r²SCAN + Boltzmann transport with a constant mean free path gives CaPtCd (Pnma) (r2SCAN structure, axes b < a < c) (remark: not checked against measurements) a Δρ<sub>⊥</sub>/ρ<sub>0</sub> (orbital, averaged over three axes, Bλ = 100 T·nm) of 2.8 %, a Δρ<sub>⊥</sub>/ρ<sub>0</sub> (orbital, averaged over three axes, Bλ = 1000 T·nm) of 52 %, a relative resistivity change from orbital motion in a longitudinal magnetic field, averaged over three axes at Bℓ = 100 T nm of 1.4 % and a relative resistivity change from orbital motion in a longitudinal magnetic field, averaged over three axes at Bℓ = 1000 T nm of 20 %.